Crystal, System, Method, Remark, Transition-state energy referenced to the vapor-phase reactant [eV]
reaction Ru(hfac)2(CO)2* → Ru(hfac)(CO)2* + hfac* on Ru(0001) precovered with 5.0 H per nm², "1.59 nm² cell, hfac: hexafluoroacetylacetonate", rev-vdW-DF2, this method missed its lab check on clean surfaces' barriers; the search may have missed a lower arrangement of the layer; any barrier to entering the layer is left out; DFT didn't follow the whole path, -2.49
the reaction Ir(EtCp)(cod)* → Ir(cyclo[CCH2CH2CHCHCH2CH2CH])(EtCp)* + H* on Ir(211) precovered with 7.7 O per nm², "1.82 nm² cell, cod: 1,5-cyclooctadiene", rev-vdW-DF2, "this method missed its lab check on clean surfaces' barriers; the barrier may be too high, as the path starts above the reactants' lowest state; any barrier to entering the layer is left out", -0.24
elementary step MoO2Br2* → MoOBr2* + O* on CO-covered Mo(110) with 10.7 preadsorbed CO per nm², surface cell area 1.12 nm², r²SCAN+rVV10//rev-vdW-DF2, the same calculation in rev-vdW-DF2 missed its lab check on clean surfaces' barriers; the saddle has no imaginary mode on a rigid slab; any barrier to entering the layer is left out; further bonds break past the saddle, -1.55
the reaction HCOOH* → HCOO* + H* on Rh(111) precovered with 3.0 PF3 per nm², 1.01 nm² cell, rev-vdW-DF2, this method missed its lab check on clean surfaces' barriers; any barrier to entering the layer is left out, -0.37